Simulation summary

With SevenNet-0 (machine-learned potential), we obtain for triclinic ordered ScIn₀.₅Ga₀.₅O₃ [P1, #1] (P1 ordering, 57% unlike pairs) (remark: doubtful: the cells may differ in a second way, such as a distortion that only some of them made, so their differences needn't come from the stated change) a total energy with respect to the Cm configuration with 29% unlike-atom pairs of -12.90 meV atom⁻¹.